Within r2SCAN+U+rVV10, Fe7O8(OH)4 (space group Cm) is found to have a total magnetic moment per atom of 0.2 μB per atom. YPd3Bi3 (space group P3m1) was studied in r2SCAN+rVV10, where its total magnetic moment per atom equals 0.0 μB per atom. Y5Bi3 (space group P63/mcm) was studied in r2SCAN+rVV10 (remark: the magnetic order is undecided), where its total magnetic moment per atom equals 0.2 μB per atom. alpha-Sr2VO4 (space group I4/mmm) was studied in r2SCAN+U, where its total magnetic moment per atom equals 0.0 μB per atom. FeAlO3 (space group Pna21) was studied in r2SCAN+U, where its total magnetic moment per atom equals 0.0 μB per atom. Measurements on FeAlO3 (Pna21) find a saturation moment per atom of 0.08 μB (orthorhombic, powder, approximate, spontaneous magnetization per Fe). TlAgHg2Te4 (space group I-42m) was studied in r2SCAN+rVV10, where its total magnetic moment per atom equals 0.0 μB per atom. Within r²SCAN, BaSiBi (space group P-1) is found to have a total magnetic moment per atom of 0.0 μB per atom. Within r2SCAN+rVV10, Rb2CrS2 (space group Immm) is found to have a total magnetic moment per atom of 0.0 μB per atom. V3Fe5Zn2 (space group P4/mmm) was studied in r²SCAN (remark: the magnetic order is undecided), where its total magnetic moment per atom equals 0.9 μB per atom. ZnMnO2 (space group I-42d) was studied in r2SCAN+U, where its total magnetic moment per atom equals 0.0 μB per atom. BaSrZrO4 (space group P-1) was studied in r²SCAN, where its total magnetic moment per atom equals 0.0 μB per atom. Within r²SCAN, Ca2TaTe4 (space group Immm) is found to have a total magnetic moment per atom of 0.0 μB per atom.